{"compound": "C-doped monoclinic Hf0.5Zr0.5O2 (P21/c) with C on 3.12% of anion sites and charge-compensating vacancies on 3.12% of O sites", "system": "fully relaxed Hf16Zr16C2O60 supercell, one special quasi-random structure", "method": "r²SCAN+rVV10", "effective coordination number of C": 3.9, "mean bond length of C [Å]": 2.155}
{"compound": "sphalerite-type AlN with 8.33% Ti occupancy of the cation sites and 8.33% C occupancy of the anion sites", "system": "fully relaxed Al44Ti4C4N44 supercell, one special quasi-random structure", "method": "r²SCAN+rVV10", "effective coordination number of C": 4.0, "mean bond length of C [Å]": 1.948}